When CsSnF3 (Cmcm) is calculated with r2SCAN+rVV10, the net magnetic moment μ is 0.0 Bohr magnetons per atom.
When antimony sulfochloride (SbSCl) (Pna21) is calculated with r2SCAN+D4, the calculated Kane energy at the minimum direct band gap is 0.00 eV and the calculated optical absorption edge minus bandgap is 0.38 eV.
We ran DFT (PBEsol) on MgRu2P2 (I4/mmm) and found that its electron-phonon resistivity at room temperature along the direction of highest conductivity is 22.17 μΩ·cm, its maximum-to-minimum directional resistivity ratio is 1.23, its phonon contribution to the electrical resistivity at 77 K (Ziman formula) is 3.11 μΩ·cm, its relative temperature coefficient of the electron-phonon resistivity, d(ln ρ)/dT, at room temperature is 0.39 % per K, its τ_Drude(300 K) is 11.7 fs and its Drude plasma frequency ω_p from PBEsol is 4.06 eV.
When SrTiSiO5 (C2/c) is calculated with at 0 K, the Pockels tensor, the largest linear electro-optic coefficient at constant strain is 0.00 pm/V, the maximum ratio of clamped n³r to the dielectric constant in the field direction is 0.00 pm/V and the clamped (n³r)_max is 0.0 pm/V.
We ran rev-vdW-DF2 on Pb2Th5O12 (I4/mmm) and found that its net magnetic moment μ is 0.0 Bohr magnetons per atom.
When CsBrCl2 (Pnma) is calculated with r2SCAN+rVV10, the mass density is 3.48 g/cm3, the E_hull (compound itself excluded from the hull) is 10 meV/atom and the cohesive energy is 2.55 eV/atom.
When SrZn(CN2)2 (I-42d) is calculated with DFT (PBEsol), the E_form is -0.5 eV/atom.
We ran r2SCAN meta-GGA on RhCuH2 (P-4m2) and found that its calculated band-gap energy is 0.0 eV.